DFT results

With r2SCAN with HSE06 band edges, we obtain for a ScCo contact on cadmium sulfide (101̄0) (remark: this method failed its lab check) an n-type Schottky barrier height of -0.03 eV and a p-type Schottky barrier height of 2.19 eV.
Calculations on Nb₃B₄ (001) [Immm]/cesium (110) [Im3̄m] with r2SCAN+rVV10 yield an ideal work of separation of 0.72 J m⁻², a closest atomic contact across the interface of 3.52 Å and a ΔΦ (Nb₃B₄ relative to Cs) of 2.04 eV.